## trigonal IrNi2Si4V2 (No. 156), -1% [0001] uniaxial strain
PBEsol+DMFT results
largest persistent d-electron local moment in the paramagnet: 0.771 μB
instantaneous d-shell moment (maximum over sites): 2.083 μB
quasiparticle mass enhancement 1/Z: 1.607